Calculated properties

DFT-PBEsol predicts that PdPtFeCr in Pmm2, No. 25 has a volume of 13 Å3/atom.